First-principles data

Within GGA-PBEsol, Hf2NSe (P6_3/mmc, #194) is found to have a formation enthalpy of -1.46 eV atom⁻¹.

AgCu5 (P4/mmm) (+1.5% uniaxial strain along [110]) was studied in r²SCAN, where its cell parameter a equals 2.694 Å, its unit cell dimension c equals 10.31 Å, its calculated density equals 9.440 g cm⁻³, its mean NN distance equals 2.516 Å, its shortest bond length from Cu to its first coordination sphere equals 2.479 Å and its longest Cu–neighbour distance in the first coordination sphere equals 2.737 Å.

calcium pyrovanadate (P-1, #2) was studied in GGA-PBEsol (remark: without LO-TO splitting), where its maximum zone-center phonon frequency (no LO-TO splitting) equals 926 cm-1.

Ni4Al3In5 (P-43m, #215) was studied in r²SCAN, where its formation enthalpy equals -0.23 eV atom⁻¹.

PbZnSe2 (Cm) was studied in HSE, where its calculated density equals 6.055 g cm⁻³, its mean NN distance equals 2.555 Å, its cell parameter a equals 13.33 Å, its cell length b equals 4.153 Å, its unit cell dimension c equals 8.791 Å and its cell angle beta (conventional cell) equals 104.0 deg.

Within PBEsol+D3(BJ), Zn2Cd3S3Te2 (C2, #5) (remark: doubtful: it includes the strain energy of another functional's geometry) is found to have a Zn5S3Te2–Cd5S3Te2 mixing energy (C2 endmembers as reference) of 4.680 meV per atom.

Sr4IrRu (P4/mmm, #123) was studied in PBEsol+DMFT, where its largest long-lived d-shell local moment in the paramagnetic state equals 0.256 μ_B, its instantaneous d-shell moment (maximum over sites) equals 1.236 μ_B and its mass enhancement m*/m equals 1.157.

Within r²SCAN, MgYAuCu (F-43m, #216) is found to have a mean free path l_e of conduction electrons at room temperature of 4.186 nm.

Within r2SCAN+rVV10, CoInSi (P21/m) (+3% biaxial strain in the (010) plane) is found to have a volume per atom of 15.7 Å3/atom.

Ru7Ir (P-6m2, #187) was studied in r²SCAN, where its electron-phonon resistivity at 300 K equals 7.7 μΩ cm.

Ta2W2S7Se (P3m1, #156) was studied in rVV10 (remark: without LO-TO splitting), where its maximum zone-center phonon frequency (no LO-TO splitting) equals 373 cm-1.

Within r²SCAN, HP-Bi2O3 (P31c) is found to have a cell parameter a of 7.803 Å, a unit cell dimension c of 6.086 Å, a calculated density of 9.643 g cm⁻³, a mean NN distance of 2.122 Å, a shortest bond length from O to its first coordination sphere of 2.117 Å and a longest O–neighbour distance in the first coordination sphere of 2.413 Å. Experimentally, Bi2O3 (bismite, P21/c) has a density of 9 g/cm³.